First-principles data

optB88-vdW predicts that the (0001) facet of Rh3Si2 (space group P-3m1) (10.1-Å-thick slab) has a DOS near E_F (about ±0.2 eV) of 0.551 states/eV per atom.